{"compound": "Hf6CuSb2", "space_group": "P-62m", "method": "r²SCAN", "elastic tensor component C11 [GPa]": 230, "elastic tensor component C12 [GPa]": 84.4, "elastic tensor component C13 [GPa]": 94.7, "elastic tensor component C33 [GPa]": 168, "elastic tensor component C44 [GPa]": 86.7}
{"compound": "BaCm(PO4)2", "space_group": "C2/c", "method": "r²SCAN", "Ba 5d projected DOS at the Fermi level (states/eV per Ba atom)": 0.027, "Cm 6d partial density of states at the Fermi level per eV per Cm atom": 0.087, "Cm 5f partial density of states at the Fermi level per eV per Cm atom": 1.55, "P 3p projected DOS at the Fermi level (states/eV per P atom)": 0.007, "O 2p projected DOS at the Fermi level (states/eV per O atom)": 0.44}
{"compound": "Mo3N2", "space_group": "R-3m", "method": "r²SCAN", "elastic tensor component C11 [GPa]": 547, "elastic tensor component C12 [GPa]": 239, "elastic tensor component C13 [GPa]": 203, "elastic tensor component C33 [GPa]": 678, "elastic tensor component C44 [GPa]": 136, "elastic tensor component C14 [GPa]": 30.3}
{"compound": "Rb2MgHg3F12", "space_group": "R-3m", "method": "HSE", "magnitude of the largest Hg magnetic moment within atomic spheres [μ_B]": 0.22, "magnitude of the largest F magnetic moment within atomic spheres [μ_B]": 0.13}